CdCl2-type NiCl2 (R-3m) by rev-vdW-DF2 (remark: in its own antiferromagnetic order) → net magnetic moment μ 0.00 μB per atom
wurtzite cuprous hydride by r2SCAN+D4 → isotropic shear modulus 36.8 GPa, effective isotropic Young modulus Y 100 GPa, effective isotropic Poisson ratio 0.361, elastic stiffness constant C11 168 GPa, elastic stiffness constant C12 96.0 GPa, elastic stiffness constant C13 95.3 GPa